| crystal | space group | functional | photon energy hν at the 1 per micron onset of direct absorption [eV] | computed optical absorption onset relative to Eg [eV] | photon energy hν at the 10 per micron onset of direct absorption [eV] | direct-transition absorption coefficient α(589 nm) [per μm] | maximum theoretical PV efficiency for a 0.5-micrometer-thick absorber (direct absorption only) [%] |
|---|---|---|---|---|---|---|---|
| Na2LaAcSe4 | P2/m | r2SCAN+rVV10 shifted to the HSE06 gap | 3.37 | 0.48 | 3.47 | 0.00 | 1.6 |
| Rb3(B12H12)Br | R-3m | r2SCAN shifted to the HSE06 gap | 6.25 | 0.14 | 7.24 | 0.00 | 0.0 |